{"compound": "monoclinic Al1 Cu2 O4 Sc1", "space_group": "C2/m, no. 12", "method": "r2SCAN", "formation energy from the elements [eV per atom]": -2.42}
{"compound": "rhombohedral Si5 Sn2", "space_group": "R3m, no. 160", "method": "PBE", "formation energy from the elements [eV per atom]": 0.19}
{"compound": "GeBi2S2Te2", "space_group": "R3m", "method": "LDA", "remark": "doubtful: it includes the strain energy of another functional's geometry", "formation energy from the elements [eV per atom]": -0.19}
{"compound": "orthorhombic Nb1 P2 Ta1", "space_group": "Imm2, no. 44", "system": "Imm2 atomic arrangement with 17% mixed pairs", "method": "PBEsol", "formation energy from the elements [eV per atom]": -1.06}
{"compound": "orthorhombic Ca1 Hf2 O6 Pb1", "space_group": "Pmm2, no. 25", "method": "WC", "remark": "doubtful: it includes the strain energy of another functional's geometry", "formation energy from the elements [eV per atom]": -3.15}
{"compound": "orthorhombic Br3 Cs2 I3 Sn2", "space_group": "Pmmm, no. 47", "method": "SCAN", "remark": "doubtful: it includes the strain energy of another functional's geometry", "formation energy from the elements [eV per atom]": -1.28}
{"compound": "rhombohedral Sr2YRuO6 (strontium yttrium ruthenate)", "space_group": "R-3, no. 148", "method": "PBE", "formation energy from the elements [eV per atom]": -2.47}
{"compound": "cubic Ag1 Ru2 Ta1", "space_group": "Fm-3m, no. 225", "method": "r2SCAN+SOC", "remark": "doubtful: it includes the strain energy of another functional's geometry", "formation energy from the elements [eV per atom]": 0.13}
{"compound": "hexagonal As3 Ga2 In1", "space_group": "P63mc, no. 186", "method": "PET-OMat-S (machine-learned potential)", "formation energy from the elements [eV per atom]": -0.27}
{"compound": "C3Si7", "space_group": "Imm2", "method": "PBE", "remark": "doubtful: it includes the strain energy of another functional's geometry", "formation energy from the elements [eV per atom]": 0.15}
{"compound": "orthorhombic Eu1 Fe2 Ga6 Pt4", "space_group": "Immm, no. 71", "method": "PBE+U", "formation energy from the elements [eV per atom]": -0.49}
{"compound": "GaIn2AlO6", "space_group": "R3", "method": "SevenNet-l3i5 (machine-learned potential)", "formation energy from the elements [eV per atom]": -1.96}
{"compound": "tetragonal Ba1 Pt2 Te3", "space_group": "P41212, no. 92", "method": "SevenNet-l3i5 (machine-learned potential)", "formation energy from the elements [eV per atom]": -0.79}
{"compound": "orthorhombic Ge2 O8 Ti1 Zr1", "space_group": "Immm, no. 71", "method": "SCAN", "remark": "doubtful: it includes the strain energy of another functional's geometry", "formation energy from the elements [eV per atom]": -2.67}
{"compound": "orthorhombic Al3 As2 Ga1 Sb2", "space_group": "Pmm2, no. 25", "method": "PBEsol", "formation energy from the elements [eV per atom]": -0.22}
{"compound": "trigonal Al1 As1 Ga3 Sb3", "space_group": "P3m1, no. 156", "method": "MACE-MPA-0 (machine-learned potential)", "formation energy from the elements [eV per atom]": -0.19}